First-principles data

Calculations on Mo2Rh6Pt (space group Fmmm) with r2SCAN meta-GGA yield an electronic density of states at the Fermi level N(E$_F$) of 0.95 per eV per atom.
With r2SCAN meta-GGA, we obtain for SrRhAgAs (space group P4/nmm) an electronic density of states at the Fermi level N(E$_F$) of 0.33 per eV per atom.
With r2SCAN+rVV10, we obtain for Hf4SnTe5 (space group C2/m) an electronic density of states at the Fermi level N(E$_F$) of 0.38 per eV per atom.
With r2SCAN meta-GGA, we obtain for SnFe$_8$Ti$_3$ (space group No. 160) an electronic density of states at the Fermi level N(E$_F$) of 0.54 per eV per atom.
With r2SCAN meta-GGA, we obtain for AgAu4Bi (space group P6/mmm) an electronic density of states at the Fermi level N(E$_F$) of 0.33 per eV per atom.
With r2SCAN meta-GGA, we obtain for Ga$_2$VTi$_8$ (space group No. 71) an electronic density of states at the Fermi level N(E$_F$) of 0.94 per eV per atom.
Calculations on Cu$_2$Hf (space group No. 139) with r2SCAN meta-GGA yield an electronic density of states at the Fermi level N(E$_F$) of 0.47 per eV per atom.
With r2SCAN meta-GGA, we obtain for La5ScMg4 (space group P4/mmm) an electronic density of states at the Fermi level N(E$_F$) of 0.99 per eV per atom.